First-principles data

aqueous cleavage of the Si-O bond of Si-OH at a corner of the cube Si8O12, whose other corners bear H (a cluster model of SiO2) by water, 3 further explicit waters, in pure water, associative path
functional: LC-ωPBE-D3(BJ)/SMD//B3LYP-D4
remark: this method missed its lab check; the change with temperature is unreliable
log10 of the reaction rate per bond in 1/s from the Eyring equation for pure water at 80 °C: -2.5
log10 of the reaction rate per bond in 1/s from the Eyring equation for pure water at 160 °C: -1.5

Ge-Si bond breaking by OH⁻(aq) in SiGe modeled as a GeH2(SiH3)-SiH3 cluster, 1 further explicit water, etchant at 1 mol/L, direct path with no adduct
functional: r²SCAN-D4/SMD//B3LYP-D4
remark: this method missed its lab check; the change with temperature is unreliable; with so few waters the barrier may be far off; ωB97M-V's barriers for Ge and SiGe are far above those from measured etch rates
log10 of the pseudo-first-order Eyring rate constant per bond in s⁻¹ at 80 °C and 1 mol/L etchant: -0.4

Si–Si bond cleavage in the silicon cluster model Si(SiH3)2F-SiH3 by HF and H3O⁺ in aqueous solution, 3 further explicit waters, etchant at 1 mol/L, its parts already together, associative path
functional: r²SCAN-D4/SMD//B3LYP-D4
remark: this method missed its lab check; the change with temperature is unreliable
log10 of the per-bond transition state theory rate in s⁻¹ at 80 °C with 1 M preformed etchant complex: -8.3

aqueous oxidation of the Si-H bond of Si(OH)-H on an edge of a ten-atom cage cut from silicon and capped with H, as on a (100) face (a cluster model of silicon) by ClO⁻, 3 further explicit waters, etchant at 1 mol/L, multistep oxidation
functional: PBE0-D3(BJ)/SMD//B3LYP-D4
remark: this method missed its lab check; the change with temperature is unreliable; only the oxidant's O transfer was searched, and its Cl transfer may be much faster
log10 of the pseudo-first-order Eyring rate constant per bond in s⁻¹ at 80 °C and 1 mol/L etchant: 3.9

acid hydrolysis of the Sn–O bond in the SnO cluster model Sn(OH)-OSnOH by aqueous H3O⁺, 3 further explicit waters, etchant at 1 mol/L, hydrolysis
functional: PBE0-D3(BJ)/SMD//B3LYP-D4
remark: this method missed its lab check; the change with temperature is unreliable; rough, as its top isn't a saddle; the metal has fewer neighbors than in many solids, so may react far more easily than its film; the metal may hold too few waters; ωB97M-V's barriers on metals are below measured ones; forms with a further bridge, which can be much lower, were left out
log10 of the pseudo-first-order Eyring rate constant per bond in s⁻¹ at 80 °C and 1 mol/L etchant: 7.1
log10 of the pseudo-first-order Eyring rate constant per bond in s⁻¹ at 160 °C and 1 mol/L etchant: 8.2

Ti-O bond breaking by OH⁻(aq) in TiO2 modeled as a TiF3-OTi(OH)3 cluster, 3 further explicit waters, etchant at 1 mol/L, hydrolysis
functional: LC-ωPBE-D3(BJ)/SMD//B3LYP-D4
remark: this method missed its lab check; the change with temperature is unreliable; rough, as its top isn't a saddle; the metal has fewer neighbors than in many solids, so may react far more easily than its film; the metal may hold too few waters; ωB97M-V's barriers on metals are below measured ones; forms with a further bridge, which can be much lower, were left out
log10 of the pseudo-first-order Eyring rate constant per bond in s⁻¹ at 80 °C and 1 mol/L etchant: 8.5

aqueous Al-O scission with HF as the etching species (AlCl2(H2O)-OAl(OH)2(H2O) cluster for Al2O3), 3 further explicit waters, etchant at 1 mol/L, a path on which the metal first binds the new group
functional: LC-ωPBE-D3(BJ)/SMD//B3LYP-D4
remark: this method missed its lab check; the change with temperature is unreliable; the metal has fewer neighbors than in many solids, so may react far more easily than its film; the metal may hold too few waters; ωB97M-V's barriers on metals are below measured ones; forms with a further bridge, which can be much lower, were left out
log10 of the pseudo-first-order Eyring rate constant per bond in s⁻¹ at 80 °C and 1 mol/L etchant: 6.6

aqueous-phase H2O2 oxidation of the Si(SiH3)F2-SiH3 cluster model of Si at its Si-Si bond, 1 further explicit water, etchant at 1 mol/L, multistep oxidation
functional: r²SCAN-D4/SMD//B3LYP-D4
remark: this method missed its lab check; the change with temperature is unreliable
log10 of the pseudo-first-order Eyring rate constant per bond in s⁻¹ at 80 °C and 1 mol/L etchant: -2.4

the aqueous cleavage of the Si-O bond of Si(OH)3-OGa(OH)2(H2O) (a cluster model of a silicate of Ga) by HF with H3O⁺, 3 further explicit waters, etchant at 1 mol/L, its parts already together, associative path
functional: ωB97M-V/C-PCM//B3LYP-D4
remark: this method missed its lab check; the metal has fewer neighbors than in many solids, so may react far more easily than its film; the metal may hold too few waters; forms with a further bridge, which can be much lower, were left out
log10 of the per-bond transition state theory rate in s⁻¹ at 25 °C with 1 M preformed etchant complex: 1.7

Si(SiH3)2F-H + H2O (aqueous Si–H cleavage, NH3-assisted, Si cluster model), 3 further explicit waters, etchant at 1 mol/L, associative path
functional: r²SCAN-D4/SMD//B3LYP-D4
remark: this method missed its lab check; the change with temperature is unreliable
log10 of the pseudo-first-order Eyring rate constant per bond in s⁻¹ at 80 °C and 1 mol/L etchant: 6.7

aqueous PAA + HF oxidation of the Ge–Si bond of GeH3–SiH3, a SiGe cluster model, 3 further explicit waters, etchant at 1 mol/L, its parts already together, one-step oxidation
functional: ωB97M-V/C-PCM//B3LYP-D4
remark: this method missed its lab check; the change with temperature is unreliable; ωB97M-V's barriers for Ge and SiGe are far above those from measured etch rates
log10 of the per-bond transition state theory rate in s⁻¹ at 80 °C with 1 M preformed etchant complex: -8.1

the aqueous cleavage of the Si-Si bond of SiH(SiH3)2-SiH3 (a cluster model of silicon) by OH⁻, 1 further explicit water, etchant at 1 mol/L, associative path
functional: LC-ωPBE-D3(BJ)/SMD//B3LYP-D4
remark: this method missed its lab check; the change with temperature is unreliable; with so few waters the barrier may be far off
log10 of the pseudo-first-order Eyring rate constant per bond in s⁻¹ at 80 °C and 1 mol/L etchant: 5.6